The reaction O-H* + Ta(NMe2)5 → O-Ta(NMe2)4* + HNMe2 (first ligand exchange) on hydroxylated anatase TiO2(001) with 4.7 terminal OH/nm² (in-plane supercell area 1.28 nm²) was studied in r2SCAN+rVV10, where its bond distance of the new Ta-O bond in the product state equals 2.05 angstrom.